Simulation summary

orthorhombic copper zinc silicon sulfide [No. 31], +2.25% strain along the [001] axis, no transverse cell relaxation | LMBJ | calculated lowest direct band-gap energy E_dir: 2.031 eV [lab value: unstrained Cu2ZnSiS4 (wurtz-stannite, Pmn21): smallest direct gap = 3.39 eV (single crystal, E perpendicular to c, extrapolated to 0 K, piezoreflectance)]
orthorhombic PbZn₄Te₅ [No. 44], in the HgZn₄Te₅ lattice | HISS | calculated lowest direct band-gap energy E_dir: 2.185 eV
orthorhombic Ga₂AlP₂As [No. 44], biaxial ε∥ = +3%, (010) plane | hybrid DFT (HSE06) | calculated lowest direct band-gap energy E_dir: 2.045 eV
orthorhombic ordered AlAs₀.₅Sb₀.₅ [No. 31], at 4.5 GPa | hybrid DFT (HSE06) | calculated lowest direct band-gap energy E_dir: 1.365 eV
kesterite Ag₂ZnSnTe₄ | evGW0@r2SCAN | calculated lowest direct band-gap energy E_dir: 0.820 eV
monoclinic Hf₂N₂O [No. 12] | DFT (r2SCAN) | calculated lowest direct band-gap energy E_dir: 2.469 eV
tetragonal zirconia, biaxial ε∥ = +2%, (100) plane | vdW-DF | calculated lowest direct band-gap energy E_dir: 4.057 eV [lab value: ZrO2 (tetragonal, P42/nmc): smallest direct gap = 5.87 eV (film, nanostructure, 5 nm layers in Al2O3 nanolaminate, Al2O3 absorption subtracted, optical transmission and reflection)]
rhombohedral Mg₂CdSnS₄ [No. 160] | DFT (LDA) | calculated lowest direct band-gap energy E_dir: 1.425 eV